Computed values

LDA predicts that ordered W0.5Mo0.5O3 (Amm2, no. 38) (uniaxial strain ∥ [010]: +3%, transverse dimensions constant) (remark: doubtful) has an effective mass of electrons of 0.41 m_0.

mBJ predicts that ordered Zr0.5Ti0.5O2 (P-4m2, no. 115) (at 8 GPa) (remark: doubtful) has an effective mass of electrons of 1.81 m_0.

PBE gives LaNbO4 (I4_1/a, no. 88) ((001)-plane biaxial strain: +2%, cell clamped out of plane) (remark: doubtful) an effective mass of electrons of 3.76 m_0.

SCAN gives La2ScAlO6 (R-3) (+1.6% biaxial strain in the (0001) plane) (remark: doubtful) an effective mass of electrons of 2.24 m_0.

LDA predicts that TeBr2 (P4_2/mnm, no. 136) (at 1 GPa) (remark: doubtful) has an effective mass of electrons of 0.31 m_0.

PBE predicts that rock-salt CsCl has an effective mass of electrons of 0.41 m_0.

PBE gives CsInCl2 (Cmcm, no. 63) an effective mass of electrons of 0.88 m_0.

AM05 predicts that K3Mo2O7I (P6_3/mmc, no. 194) (remark: doubtful) has an effective mass of electrons of 3.84 m_0.

PBEsol gives Mg2BVO6 (R3, no. 146) an effective mass of electrons of 2.85 m_0.

PBE gives ZrSiC2 (P6_3mc, no. 186) ((0001)-plane biaxial strain: +2.4%, cell clamped out of plane) an effective mass of electrons of 0.52 m_0.

PBEsol gives ordered Sn0.25Ge0.25Si0.5O2 (C2, no. 5) (biaxially strained by +3.6% in the (001) plane) an effective mass of electrons of 0.63 m_0.

LDA+SOC gives NaInCl4 (P3m1, no. 156) an effective mass of electrons of 0.27 m_0.